Simulation summary

Formula & Symmetry & Theory & Bulk modulus [GPa] \\
\hline
CaBeF$_{4}$ & I4$_{1}$/a & r²SCAN & 95 \\